Calculated properties

When cubic spinel V<sub>2</sub>AlO<sub>4</sub> (+6.75% shear strain between [110] and [001]) is calculated with MS2, the average DOS within approximately ±0.4 eV of the Fermi level is 0.586 states/eV per atom.